rev-vdW-DF2 predicts that an ordered monolayer of the phosphonic acid C10H6F17O3P (R-PO(OH)2 → RPO3H* + ½ H2, R = 1H,1H,2H,2H-perfluorodecyl) on bare Ta(110) (2.61 molecules per nm², 1 per cell) has a gauche defect count of the molecular tails of 0 per cell, an average number of bonds anchoring the adsorbate to the surface of 4 per molecule and an average distance from the adsorbate's O to the surface Ta atoms it is bonded to of 2.29 Å.

DFT-PBEsol gives the bcc Mo(110) / Sc-terminated C15 Al2Sc(111) junction (listed from the bottom up, matched at 14:4 surface cells, strained by up to 1.9%, close-packed rows parallel) (remark: the same calculation in r2SCAN missed its lab check; an idealized interface) a work of adhesion between the lower Mo and the upper Al2Sc of 3.29 J/m2.